At the DFT (r2SCAN) level, ordered TiPt$_3$Si$_{3.5}$Ge$_{0.5}$ in No. 1 (close pair) shows a closest separation of the Ge atom pair of 2.837 Å.
At the DFT-LDA level, an isolated sheet of rhombohedral molybdenum disulphide (5 layers) shows a hole conductivity effective mass (directional harmonic mean) of 0.659 mₑ.
According to DFT (PBE), the (001) surface of Ru2Si in Pnma (11.1 Å film) has a work function φ of 4.47 eV.
According to DFT (PBEsol), a neutral aluminum monovacancy (VAl) (site 4 of 4) in Ga$_2$Al$_4$PAs$_5$ in No. 8 (36-atom cell) has a mean outward relaxation of the nearest neighbours around the defect of -0.187 Å and a maximum host-atom displacement of 0.210 Å.
At the DFT (PBEsol) level, the orthorhombic nickel monosilicide(100) surface in No. 62 (7.7 Å film) shows a mean nearest-neighbour distance of 2.263 Å, a film thickness (nucleus to nucleus) of 6.683 Å and a minimum interatomic distance of 2.230 Å.
At the DFT (r2SCAN) level, a neutral tellurium monovacancy (VTe) (next to 4 Cd and 2 Sn) in Pb$_2$CdSn$_3$Te$_6$ in No. 123 (24-atom cell) shows a calculated energy gap between occupied and unoccupied states of 0.000 eV.
According to HSE06@PBE, the neutral phosphorus self-interstitial (P$_{i}$) in gallium orthophosphate in No. 82 (30-atom cell) has a calculated energy gap between occupied and unoccupied states of 2.204 eV, a net spin magnetic moment per cell of 1 Bohr magnetons and a largest single-site spin moment (m$_{max}$) of 0.228 Bohr magnetons.
According to DFT (PBE), the L12 Fe$_3$Ga(111) surface (6.3 Å film) has a surface formation energy of 1.85 J m⁻².
According to DFT (PBEsol), an isolated sheet of YCI in No. 12 (1 layer) has a work function φ of 4.45 eV.
According to DFT (PBEsol), the (100) surface of BAlN2 in Pmn21 (4.2 Å film) has an electron affinity χ of 3.07 eV.
According to DFT (PBE), a neutral arsenic monovacancy (VAs) (site 2 of 3) in ordered GaAs$_{0.75}$Sb$_{0.25}$ in No. 160 (32-atom cell) has a mean outward relaxation of the nearest neighbours around the defect of -0.160 Å and a maximum host-atom displacement of 0.611 Å.
At the DFT (PBEsol) level, Ba$_2$H$_3$NO$_6$ in No. 189 shows an E$_f$ of -1.66 eV atom⁻¹.
At the PBE+D3(BJ) level, NaSbSeTe in Pmn21 shows an E$_f$ of -0.55 eV atom⁻¹.
At the PBE+D3(BJ) level, C2As2Te in P-3m1 shows a length of lattice vector a of 3.162 Å, a cell length c of 9.201 Å, a crystal density of 6.284 g/cm^3, a mean nearest-neighbour distance of 2.088 Å and a mean spacing of neighbouring layers of 9.201 Å.
According to DFT (PBE), Si$_3$C in No. 2 has a DOS near E$_F$ (about ±0.4 eV) of 0.132 states/eV per atom.
According to rVV10, the (100) surface of TaVP2 in Imm2 (9.6 Å film) has a DOS near E$_F$ (about ±0.2 eV) of 0.680 states/eV per atom.